We ran rev-vdW-DF2 on the band of the antisymmetric Al-O stretch of OH bonded to Al (mixed with the bend of OH bonded to Si; one mode per cell) at the reacting site before the step Al-O-H* + Hf(NMe2)4 → Al-O-Hf(NMe2)3* + HNMe2 (earlier: AlMe3 monomer binds at O-H and loses Me as CH4, then H2O replaces the grafted group's Me with OH, releasing CH4 (twice)) on SiO2(101) (α-cristobalite, 4.9 single silanols/nm²) (1.6 nm² per periodic cell) and found that its average length of the stretching bonds is 1.735 Å.